Calculated properties

When Cd4S3Se [I4/mmm] (+2% uniaxial strain along [100], other dimensions held) is calculated with PBEsol, the D(E) averaged from about 0.2 eV below to about 0.2 eV above E_F is 0.178 states/eV per atom, the E(ε) − E(0) is 3.184 meV atom⁻¹ and the applied uniaxial stress (σ > 0 for tension) is 2.414 GPa. We ran PBEsol on Sc2Ba2P2N [I4/mmm, tetragonal] and found that its computed electronic band gap is 0.00 eV.